Crystal, Space group, System, Functional, Remark, Result
"Si(100)-p(2×2) (clean, buckled dimers)", -, "Cl atom (in Cl2Ge; bonded to Ge, and to Si of the surface; one of 2 alike) of reacted GeCl4 (split into Cl2Ge (on Si) and 2 × Cl (on Si)), adsorbate coverage of 0.85 per nm²", PBEsol ΔSCF on r2SCAN+rVV10 geometries, "its lab check passed, but had no case like this; other products may be lower", Cl 2p3/2 XPS binding energy referred to the vacuum level of the surface before adsorption and calibrated to a single measured peak 204.48 eV
a-In–Ga–Zn–O with cation ratio In:Ga:Zn = 5:1:3, -, metal with a share of the trapped electrons at interstitial H (charge -1; with two electrons trapped on metals), LAK on r2SCAN geometries, "such values missed their lab check, which had only other elements; a learned potential made the glass; most sites may ionize in a larger cell; some sites aren't minima in HSE06; most sites include a lasting rearrangement of the glass; most sites are probably less stable than at charge +1", site-averaged magnitude of C_Q for ¹¹⁵In coordinated to 5 O (5 sites) 214 MHz
La3Pt4Zn4, Immm, "r2SCAN structure, axes a < b < c", r2SCAN + spin-orbit coupling + Boltzmann transport with a constant mean free path, not checked against measurements, "transverse orbital magnetoresistance Δρ/ρ at Bλ = 100 T nm (averaged over three axes) 1.8 %; transverse orbital magnetoresistance Δρ/ρ at Bλ = 1000 T nm (averaged over three axes) 52 %; longitudinal orbital MR (three-axis average, field × mean free path = 100 T nm) 0.76 %; longitudinal orbital MR (three-axis average, field × mean free path = 1000 T nm) 16 %"
hydroxylated β-Ga2O3(010) (starting terminal/bridging OH = 5.8/5.8 nm⁻²) with Cl substituting for OH at a coverage of 11.6 Cl nm⁻², -, simulation cell with a 1.37 nm² cross-section parallel to the surface, r2SCAN+rVV10, "a rebuilt layer, which a real surface needn't reach", mean Bader charge per added chlorine atom bonded to 2 Ga -0.58 e; mean Cl-Ga bond distance for added Cl coordinated to 2 Ga 2.348 Å
ruthenium, "P63/mmc, no. 194", "randomly placed P atoms on Ru sites, 6.2 defects per 100 lattice sites", r2SCAN on PBEsol geometries, -, rough proportion of the projected density of states (PDOS) at the Fermi energy due to ruthenium 99 %; rough proportion of the projected density of states (PDOS) at the Fermi energy due to phosphorus 1 %
interstitial O in amorphous Ga-Zn oxide (Ga:Zn = 2:1), -, "at a site where it rests at charge 0 as a peroxide ion, with O bonded to Ga at 1.92 Å, Zn at 1.96 Å, and O bonded to Ga at 1.87 Å, Fermi level at the conduction band minimum, against ½O2", DD-PBE0, "a learned potential made the glass; not checked against measurements, and a related check on crystals missed; one site in one model", ΔEf (charge 0) 1.30 eV; ΔEf (charge -2) -3.56 eV
gaseous RuF2, -, name: ruthenium difluoride, CCSD(T)//ωB97X-D3(BJ), not checked against measurements, vertical ionisation energy (VIE) 10.67 eV; first adiabatic ionization energy 10.49 eV; EA_vert 1.94 eV; electron affinity E(optimized neutral) − E(optimized anion) 2.01 eV; anion VDE 2.10 eV
CH2* → CH* + H* on Pt(111), -, -, RPBE//rev-vdW-DF2, not checked against measurements, ΔrE for separately adsorbed species -0.52 eV
"dissociative (e,2e) ionization of gas-phase HfF2(OH)2 to OH⁺ and neutral HfF2(OH)", -, -, B2GP-PLYP-D3(BJ)//ωB97X-D3(BJ), not checked against measurements, thermodynamic threshold (T = 0 K) 18.69 eV
"aqueous cleavage of the Si-O bond of Si(OH)-O at a corner of the prism Si6O9, on the edge between its two triangles, whose other corners bear H (a cluster model of SiO2) by water", -, "in neat water with 3 additional explicit waters, associative route", ωB97M-V/SMD//B3LYP-D4, this method missed its lab check, largest free energy barrier at 25 °C measured from the reactants or any preceding minimum 96.3 kJ mol⁻¹; log10 of the reaction rate per bond in 1/s from the Eyring equation for pure water at 25 °C -4.1
zinc-blende gallium arsenide, "F-43m, no. 216", "Mg_{Ga}, q = -1, without phonon-carrier scattering", PBEsol (partly with r2SCAN force constants) + T-matrix and Boltzmann transport, the same calculation in r2SCAN missed its lab check on dopants that give free carriers; the defect's scattering is probably a little low, defect concentration nd that lowers κL by 10% at 300 K 2.2e+19 per cm³; defect concentration nd that lowers κL by 50% at 300 K 3.9e+20 per cm³
the aqueous cleavage of the Si-F bond of Si(OSiH3)3-F (a cluster model of fluorinated SiO2) by water (helped by F⁻), -, "3 further explicit waters, etchant at 1 mol/L, associative path", ωB97M-V/C-PCM//B3LYP-D4, this method missed its lab check, "Gibbs energy change ΔG for forming the prereaction complex from the separated reactants at 25 °C 28.5 kJ mol⁻¹; ΔG of TS1 for Si-O bond formation at 25 °C with respect to the separate reactants 50.9 kJ mol⁻¹; free energy of intermediate 1 (adduct) at 25 °C with respect to the separated reactants 34.7 kJ mol⁻¹; Gibbs energy ΔG at 25 °C of transition state 2 (2 hydrogen transfers) referenced to infinitely separated reactants 46.1 kJ mol⁻¹; ΔG(IM2) relative to isolated reactants (adduct, T = 25 °C) 35.4 kJ mol⁻¹; ΔG(separated reactants → Si-F cleavage TS3) at 25 °C 54.4 kJ mol⁻¹"